Simulation summary

crystal & space group & case & functional & remark & result & observed \\
\hline
amorphous Si₃N₄, surface groups: 4.3 NH₂/nm² + 4.3 NH/nm² & - & reaction N-H* + MoCl5 → N-MoCl4* + HCl at a full inhibitor layer of CF3COOH (bound by CF3COOH + NH2* → C2O2F3* + NH3; 3.4 per nm²), 1.16 nm² supercell, gas pressure 10 Pa & transition-state theory on HSE06-D3(BJ)//r2SCAN+rVV10 & not checked against measurements; its edge-sharing tetrahedra may be unusually reactive; one patch of a glass that a learned potential made; the slab has a lower form; with estimated vibrations & E_a(from adsorbed state, 400 °C) in the Arrhenius rate law 2.13 eV; common logarithm of the forward reaction rate coefficient (per second, from the adsorbed state) at 400 °C -5.2; log10 of the rate constant of the reverse reaction in s⁻¹ at 400 °C -2.4; log10 of the reaction probability per surface collision at 400 °C -18.1 & - \\
diamond cubic silicon & Fd3̄m & P at a substitutional site (P_Si) & HSE06 + a hydrogenic model with r2SCAN's band mass & this method missed its lab check & E(+1/0) - E_VBM 1.11 eV; E_CBM - E(+1/0) 0.03 eV & Si (Fd-3m): defect level above the valence band 1.056 eV (for P, donor); Si (cubic, Fd-3m): defect level below the conduction band 45 meV (for P, 298 K, donor) \\
N at the Σ5 (210)[001] symmetric tilt grain boundary of Ir (fcc) & - & solute coverage of 1.21 nm⁻² & PBEsol & the same calculation in r2SCAN missed its lab check & strongest-binding-site segregation energy, relative to the most stable site in bulk Ir (negative if bound) -1.41 eV & - \\
the reaction HCOOH* → HCOO* + H* on Rh(111) precovered with 6.0 Cl per nm² & - & 1.01 nm² cell & rev-vdW-DF2 & this method missed its lab check on clean surfaces' barriers & E_TS − E_IS, with the adsorbed reactant as initial state 0.54 eV; E_TS − E(separately adsorbed products) 0.73 eV; E_TS(covered) − E_TS(clean), both relative to the gas phase 0.19 eV & - \\
MoBr₃ (molybdenum tribromide) & P6₃/mcm & - & RPBE//rev-vdW-DF2 & not checked against measurements; has imaginary modes; open d shells are described poorly without a U & enthalpy of formation at 298 K from solid Mo and Br₂ gas at 1 bar (harmonic approximation) -0.552 eV atom⁻¹ & - \\
BaRh3Pb6 & Cmcm & r2SCAN structure, axes c < a < b & LAK & - & a-axis ρ₀λ figure of merit in the constant-mean-free-path approximation 26.7 ×10⁻¹⁶ Ω m²; ρ₀λ product along b (constant mean free path approximation) 140 ×10⁻¹⁶ Ω m²; ρ₀λ product along c (constant mean free path approximation) 14.1 ×10⁻¹⁶ Ω m²; product of bulk resistivity and electron mean free path ρ_0λ (constant λ, conductivity averaged over directions) 25.9 ×10⁻¹⁶ Ω m² & - \\
SiO₂ (amorphous, dried, strained exposed Si, 1.4 free OH/nm²) & - & tetrakis(dimethylamido)hafnium adsorbed on a full inhibitor layer of butanethiol (bound by BuSH → C4H9S* + H*; 0.7 per nm²), 1.45 nm² periodic slab model & r2SCAN+rVV10 & not checked against measurements; one patch of a glass that a learned potential made; the slab has a lower form & energy change on adsorption of the intact molecule (negative if bound) -2.15 eV & - \\
the gas-phase reaction BiMe2Cl → BiMe2 + Cl & - & - & ωB97M-V//PBE0-D3(BJ) & not checked against measurements & bond dissociation energy at 298 K (as an enthalpy) 327.9 kJ mol⁻¹; ΔG (298 K, 1 bar) 290 kJ mol⁻¹; ΔG (500 K, 1 bar) 265 kJ mol⁻¹; ΔG (700 K, 1 bar) 239 kJ mol⁻¹ & - \\